DFT results

Within r²SCAN+U, Ti$_{3}$K$_{5}$F$_{14}$ (space group P4/mnc, no. 128) is found to have a formation energy from the elements of -3.5 eV/atom.
Al$_{2}$Pt$_{9}$Y (space group P4/mmm, no. 123) was studied in r²SCAN, where its formation energy from the elements equals -0.8 eV/atom.
Within r²SCAN, Al$_{2}$Fe$_{5}$ (space group R$\bar{3}$m, no. 166) is found to have a formation energy from the elements of -0.2 eV/atom.
Within r²SCAN, NaK$_{3}$F$_{6}$ (space group C2/c, no. 15) is found to have a formation energy from the elements of -2.3 eV/atom.
Within r²SCAN, Pd$_{2}$CuSe$_{4}$ (space group Fd$\bar{3}$m, no. 227) is found to have a formation energy from the elements of -0.3 eV/atom.
Within r²SCAN, Zn$_{12}$Cu$_{5}$La$_{2}$ (space group R$\bar{3}$m, no. 166) is found to have a formation energy from the elements of -0.3 eV/atom.
ScNa2KI6 (space group R3) was studied in r²SCAN+rVV10, where its formation energy from the elements equals -1.5 eV/atom.
Within r²SCAN+rVV10, NpHICl (space group R3m, no. 160) is found to have a formation energy from the elements of -1.6 eV/atom.
Within r²SCAN+rVV10, ZnHgKRbAs$_{2}$ (space group P3m1, no. 156) is found to have a formation energy from the elements of -0.5 eV/atom.
Within r²SCAN, Ca3Mg2Cu4 (space group C2/m) is found to have a formation energy from the elements of -0.1 eV/atom.
Within r²SCAN+rVV10, Sr$_{5}$As$_{2}$OS (space group P4/mmm, no. 123) is found to have a formation energy from the elements of -2.0 eV/atom.
Mn$_{2}$LiGeO$_{6}$ (space group P1, no. 1) was studied in r²SCAN+U, where its formation energy from the elements equals -2.0 eV/atom.
Within r²SCAN+U, CaFeVP$_{4}$O$_{14}$ (space group P1, no. 1) is found to have a formation energy from the elements of -2.6 eV/atom.
AlAgCs$_{2}$Sb$_{2}$ (space group Ibam, no. 72) was studied in r²SCAN+rVV10, where its formation energy from the elements equals -0.5 eV/atom.
BaCuRuO5 (space group C2/c) was studied in r²SCAN+U, where its formation energy from the elements equals -1.5 eV/atom.
Within r²SCAN+rVV10, C$_{5}$H$_{4}$CuNS (space group C2/c, no. 15) is found to have a formation energy from the elements of 0.0 eV/atom.
Within r²SCAN+rVV10, PuPbK$_{2}$Cl$_{8}$ (space group Pmmm, no. 47) is found to have a formation energy from the elements of -2.0 eV/atom.
C$_{13}$H$_{14}$N$_{2}$O$_{2}$S (space group P2$_{1}$, no. 4) was studied in r²SCAN+rVV10, where its formation energy from the elements equals -0.1 eV/atom.
Sn$_{2}$RhCa (space group Cmcm, no. 63) was studied in r²SCAN, where its formation energy from the elements equals -0.7 eV/atom.
Within r²SCAN, IrPtZnO$_{6}$ (space group P$\bar{3}$1c, no. 163) is found to have a formation energy from the elements of -0.8 eV/atom.
InScPb$_{2}$S$_{5}$ (space group Cmc2$_{1}$, no. 36) was studied in r²SCAN, where its formation energy from the elements equals -1.1 eV/atom.
Within r²SCAN, La$_{10}$Si$_{17}$ (space group Imm2, no. 44) is found to have a formation energy from the elements of -0.7 eV/atom.
Within r²SCAN+rVV10, AuAgSbTe$_{3}$ (space group P2$_{1}$/m, no. 11) is found to have a formation energy from the elements of -0.1 eV/atom.
Within r²SCAN, MnFeCrSe4 (space group P4122) is found to have a formation energy from the elements of -0.7 eV/atom.
Within r²SCAN+rVV10, YSm$_{2}$Li$_{3}$Te$_{6}$ (space group C2/m, no. 12) is found to have a formation energy from the elements of -1.5 eV/atom.
PaMnYO$_{6}$ (space group P312, no. 149) was studied in r²SCAN+U, where its formation energy from the elements equals -3.2 eV/atom.
YSc2HfP4 (space group P2/m) was studied in r²SCAN, where its formation energy from the elements equals -1.7 eV/atom.
Within r²SCAN+rVV10, AgLi$_{2}$IBr$_{2}$ (space group Cmc2$_{1}$, no. 36) is found to have a formation energy from the elements of -1.2 eV/atom.
Within r²SCAN+rVV10, TlAuRbSb (space group Amm2, no. 38) is found to have a formation energy from the elements of -0.3 eV/atom.
Within r²SCAN, Ga$_{6}$Ni$_{3}$La$_{2}$ (space group P$\bar{6}$2m, no. 189) is found to have a formation energy from the elements of -0.5 eV/atom.
SnRh$_{6}$Sb (space group Fm$\bar{3}$m, no. 225) was studied in r²SCAN, where its formation energy from the elements equals -0.3 eV/atom.
Ca2Mg(BO3)2 (space group R-3m) was studied in r²SCAN, where its formation energy from the elements equals -3.0 eV/atom.